Calculated properties

[PET-OMAD-S+D3(BJ) (machine-learned potential)] HfSnS2Se2 (space group Pm): lowest Γ-point phonon frequency excluding acoustic modes (imaginary reported as negative) = 53.08 cm-1